crystal  space group  functional  calculated energy gap [eV]
ScPd2Zn2  P-3m1  r2SCAN  0.0